| crystal | space group | functional | remark | result |
|---|---|---|---|---|
| Mg3LaHf2 | P4/mmm | mBEEF | - | formation energy 0.13 eV/atom |
| CsCdCO3H | P-6m2 | vdW-DF-cx | - | computed band gap 0.84 eV |
| PbCdSnSe3 | Imm2 | hybrid DFT (HSE06) | - | computed band gap 0.36 eV |
| HfPtS3Te | P3m1 | TPSS | doubtful: the gap is so narrow that the bands may be inverted | hole mass (harmonic mean over directions) 1.667 m_e |